DFT results

- ordered In₀.₇₅Al₀.₂₅Sb₀.₅As₀.₅ [#160]: PET-OMat-S (machine-learned potential) (remark: without LO-TO splitting) highest zone-center phonon frequency 330 cm⁻¹
- NbTa₂VC₄ [#47]: HISS density of states within about 0.2 eV of the Fermi level 0.310 states/eV per atom
- Al4AsSbBi2 [P2/m], at 1.5 GPa: HSE06 (remark: without LO-TO splitting) highest zone-center phonon frequency 285 cm⁻¹
- AuNaF₄ [#140]: PBEsol static dielectric constant 5
- Zn₃Be₂STe₄ [#160]: PBEsol (remark: doubtful) mean electronic relative permittivity 8.063, long-wavelength refractive index (mean over directions) 2.840
- ordered Mg₀.₂₅Cd₀.₂₅Zn₀.₅Te [#121]: PET-MAD-S 1.6+D3(BJ) (machine-learned potential) (remark: without LO-TO splitting) highest zone-center phonon frequency 281 cm⁻¹
- ZnCu₃V₂ [#123]: PBEsol resistivity at 300 K 20 μΩ cm
- V₂ScLuO₈ [#82]: HSE06 volume 11 Å³ per atom
- Al₂GeS [#122]: PBE0+SOC elastic constant C33 108.5 GPa, elastic constant C44 47.82 GPa, Poisson's ratio (Hill average) 0.270, longitudinal speed of sound in a polycrystal 6.286 km/s, transverse speed of sound in a polycrystal 3.528 km/s, elastic Debye temperature 417.5 K
- ordered Sc₀.₈Al₀.₂N [#71]: r²SCAN formation energy -2.0 eV per atom
- ordered BaMg₀.₂₅Zn₀.₇₅Ge [#121]: HSE06 density of states within about 0.4 eV of the Fermi level 0.113 states/eV per atom
- SnV₆Sb [#200]: HSE06 calculated band gap 0.0 eV
- As₃GaN₄ [#156]: WC density of states within about 0.2 eV of the Fermi level 0.158 states/eV per atom
- MgSbSe₂Br [#12]: r²SCAN volume 27 Å³ per atom
- Cu₂Ni₃W [#123]: PBEsol lowest optical phonon at the zone centre (negative if imaginary) 99.63 cm⁻¹, resistivity from phonons at 300 K (in the basal plane) 13.24 μΩ cm, resistivity from phonons at 300 K (along c) 13.68 μΩ cm, electron-phonon coupling constant λ 0.283, electrons' mean free path at 300 K 8.178 nm
- PtMnZr [#129]: r²SCAN (remark: not the ground state) volume 18 Å³ per atom
- Zn₄NiSc [#187]: HSE06 (remark: doubtful: it includes the strain energy of another functional's geometry) formation energy -0.3 eV per atom
- LiYSe2 [P3m1]: PBEsol (remark: doubtful: two programs disagree under PBEsol; without LO-TO splitting) highest zone-center phonon frequency 367 cm⁻¹
- RuRhTa₂ [#123]: r²SCAN calculated band gap 0.0 eV
- Y₂SiS [#141]: PBEsol lowest optical phonon at the zone centre (negative if imaginary) 105.2 cm⁻¹, resistivity from phonons at 300 K (in the basal plane) 31.79 μΩ cm, resistivity from phonons at 300 K (along c) 33.00 μΩ cm, electron-phonon coupling constant λ 0.157, electrons' mean free path at 300 K 13.63 nm
- In2AlP2Sb [Cm]: optB86b-vdW calculated band gap 0.3 eV
- ordered In₀.₅Al₀.₅Si [#123]: r²SCAN-L volume 19 Å³ per atom
- Mo₃Nb [#71], under 8 GPa: HSE06 calculated band gap 0.0 eV
- AlNiRuZr [#216]: HSE06 calculated band gap 0.0 eV
- AgAu2InSb2 [P-4m2]: HSE06 (remark: doubtful: it includes the strain energy of another functional's geometry) formation energy -0.1 eV per atom
- ordered AgBr₀.₂I₀.₈ [#139], +2% (110) biaxial strain, out-of-plane dimension fixed: HSE06 calculated smallest direct gap 3.259 eV
- BiScS₃ [#161], -0.8% uniaxial strain parallel to [11̄00]: HSE06 (remark: without LO-TO splitting) highest zone-center phonon frequency 344 cm⁻¹
- full-Heusler Ru₂TiGe: LDA volume 13 Å³ per atom
- VNbC [#122]: PET-MAD-S 1.6 (machine-learned potential) (remark: without LO-TO splitting) highest zone-center phonon frequency 721 cm⁻¹
- ordered Si₀.₅Ge₀.₅ [#166]: HSE06 calculated smallest direct gap 1.202 eV
- Sn₂CaSe₃ [#164]: PBEsol bulk modulus 54 GPa
- TaW2N3 [P4/mmm]: MACE-MPA-0 (machine-learned potential) bulk modulus 254 GPa